| formula | case | functional | remark | summed infrared intensity of their stretches (before the step, field normal to the surface) [km/mol] |
|---|---|---|---|---|
| α-cristobalite SiO2(101) surface with 4.9 single silanol groups per nm² | cell's unreacted O-H bonds (5, held in place) around the step O-Hf(C5H5)(NMe2)2* → O-HfH(C5H5)(NMe2)* + MeN=CH2 (earlier: HfCp(NMe2)3 binds at O-H and loses NMe2 as HNMe2), 1.6 nm² cell | PBEsol Born charges | not checked against measurements; rough, from few k-points | 14 |